Computed values

With PBEsol on r2SCAN geometries, we obtain for Co on the N site (CoN) in trigonal ditantalum nitride (space group P3̄1m, #162) (the lowest of the inequivalent sites) (remark: not checked against measurements) a solution energy of Co relative to bulk Co and N₂ of 5.78 eV.